Simulation summary

Calculations on MgMo2N3 [P63/mmc] (spin-orbit: if heavy) with DFT (r2SCAN) yield a smallest principal value of the phonon-limited resistivity tensor at 300 K of 19.20 μΩ-cm, a resistivity anisotropy ρ_max/ρ_min of 39.37, a phonon contribution to the resistivity at 77 K from Ziman's formula with the r2SCAN functional and any spin-orbit coupling (SOC) correction of 1.50 μΩ-cm, a d ln ρ_e-ph/dT at T = 300 K (r2SCAN, SOC-corrected where applicable) of 0.476 % per K, a Drude momentum relaxation time of electrons at 300 K in r2SCAN, with any spin-orbit coupling correction included of 12.9 fs and a r2SCAN plasma energy including any spin-orbit correction of 3.66 eV.
With DFT (PBEsol), we obtain for Co4Si7P [P-43m, no. 215] a smallest principal value of the phonon-limited resistivity tensor at 300 K of 10.69 μΩ-cm, a resistivity anisotropy ρ_max/ρ_min of 1.00, an electron-phonon resistivity at 77 K in the Ziman approximation of 1.01 μΩ-cm, a temperature coefficient of resistivity (TCR) due to electron-phonon scattering at 300 K of 0.412 % per K, a Drude relaxation time at 300 K of 15.1 fs and a Drude plasma frequency ω_p from PBEsol of 5.50 eV.